HSE06 on r2SCAN geometries predicts that an In atom (bonded to 5 O at 2.06 to 2.24 Å) in amorphous InGaZnO_x (In/Ga/Zn molar ratio 2/1/3) (pristine structure from quench run 4) (remark: such values missed their lab check, which had only other elements; a learned potential made the glass) has a ¹¹⁵In NMR quadrupolar coupling parameter C_Q of -291 MHz.
HSE06 on r2SCAN geometries predicts that an In atom (bonded to 6 O at 2.08 to 2.44 Å) (the lower in coupling of 2 such) in amorphous oxide of In and Ga in the atomic ratio 2:1 (pristine structure from quench run 6) (remark: such values missed their lab check, which had only other elements; a learned potential made the glass) has a ¹¹⁵In NMR quadrupolar coupling parameter C_Q of 254 MHz.
r²SCAN predicts that an In atom (bonded to 6 O at 2.06 to 2.34 Å) (the lower in coupling of 2 such) in amorphous In<sub>2</sub>O<sub>3</sub> (pristine structure from quench run 6) (remark: such values missed their lab check, which had only other elements; a learned potential made the glass; the sign means little, as η is near 1) has a ¹¹⁵In NMR quadrupolar coupling parameter C_Q of -126 MHz and a quadrupolar asymmetry parameter η<sub>Q</sub> of 0.92.
r²SCAN gives an In atom (with a share of the trapped electrons; neighbours O at 2.12, 2.15 and 2.21 Å; nearest metal In at 2.99 Å; 1.71 Å from the defect) at an O vacancy with one H 4.0 Å away (charge -1; as H on metal; the missing O was bonded to 4 In; the metals nearest to the vacant site are In at 1.7 Å, In at 1.9 Å, In at 2.0 Å, Zn at 3.7 Å and Ga at 3.8 Å) in amorphous InGaZnO_x (In/Ga/Zn molar ratio 4/1/1) (remark: such values missed their lab check, which had only other elements; a learned potential made the glass; metals trap two of the electrons, and in HSE06 such forms are almost never as stable as charge +1) a ¹¹⁵In NMR quadrupolar coupling parameter C_Q of -277 MHz and a quadrupolar asymmetry parameter η<sub>Q</sub> of 0.62.